Calculated properties

Crystal  Space group  Functional  Remark  Enthalpy of mixing ΔH_mix from the Cmcm end members Zr3Co2Si3 and Ti3Co2Si3 [meV per atom]
orthorhombic Co2TiZr2Si3  No. 36  r²SCAN+rVV10  doubtful: it includes the strain energy of another functional's geometry  14.29